DFT results

crystal, system, functional, remark, result
aqueous cleavage of the Si-N bond of SiF2-NH in the ring SiF2NH(SiH2NH)2 (a cluster model of silicon nitride) by HF with H3O⁺, "3 further explicit waters, etchant at 1 mol/L, its parts already together, associative path", ωB97M-V/SMD//B3LYP-D4, "this method missed its lab check; rough, as its top isn't a saddle; ωB97M-V's Si-N barriers are far below those from measured etch rates", "ΔG‡(25 °C, largest rise from reactants or any earlier minimum) 29.2 kJ mol⁻¹; log10 of the per-bond transition state theory rate in s⁻¹ at 25 °C with 1 M preformed etchant complex 7.7"
aqueous-phase acidic hydrolysis of the silicon–nitrogen bond by H3O⁺ in silicon nitride modeled as the Si(NH2)2F-NHSiH3 cluster, "no further explicit waters, etchant at 1 mol/L, an alternative to the lowest path found, associative path", DLPNO-CCSD(T)/CBS//B3LYP-D4 plus ωB97M-V/SMD solvation, "this method missed its lab check; with so few waters the separated reactants lie too high, so the etchant seems too reactive; ωB97M-V's Si-N barriers are far below those from measured etch rates", "ΔG‡(25 °C, largest rise from reactants or any earlier minimum) 147.5 kJ mol⁻¹"
peracetic acid (PAA) oxidation of the Si–Si bond of the Si model cluster SiH2(OH)–Si(OH)3 in aqueous solution, "3 further explicit waters, etchant at 1 mol/L, multistep oxidation", LC-ωPBE-D3(BJ)/SMD//B3LYP-D4, this method missed its lab check, "ΔG‡(25 °C, largest rise from reactants or any earlier minimum) 77.8 kJ mol⁻¹; log10 of the pseudo-first-order Eyring rate constant per bond in s⁻¹ at 25 °C and 1 mol/L etchant -0.8"
"Ge-Ge bond breaking in Ge(GeH3)(SiH3)(OH)-GeH3 (cluster model of SiGe, etchant: HF, solvent: water)", "3 further explicit waters, etchant at 1 mol/L, direct path with no adduct", PBE0-D3(BJ)/SMD//B3LYP-D4, this method missed its lab check; ωB97M-V's barriers for Ge and SiGe are far above those from measured etch rates, "ΔG‡(25 °C, largest rise from reactants or any earlier minimum) 135.2 kJ mol⁻¹; log10 of the pseudo-first-order Eyring rate constant per bond in s⁻¹ at 25 °C and 1 mol/L etchant -10.9"